First-principles data

| compound | symmetry | functional | formation energy referenced to the P3m1 phases of BaMgAsH and BaMgPH [meV atom⁻¹] |
|---|---|---|---|
| Ba6Mg6AsP5H6 | P31m | HSE06 | 0.387 |